Simulation summary

Crystal  Space group  Case  Theory  Calculated largest spacing between adjacent energy levels near the Fermi level [eV]  Calculated HOMO-LUMO energy gap ΔEHL [eV]
benitoite-type BaSi4O9  -  Te_Si defect (6-fold site), sublattice concentration 1/8  HSE12s  4.892  4.892
GeSi3C3Sn  C2  Si_Sn⁰ defect, 32 atoms/cell  hybrid DFT (HSE06)  0.898  0.898
In2Cd3GeO8  P1  Ga_Cd defect (site 1 of 3), sublattice concentration 1/6  DFT (r2SCAN)  0.825  0.000
tungsten dinitride  Fd-3m  S_N defect, sublattice concentration 1/16  DFT-PBEsol  0.793  0.000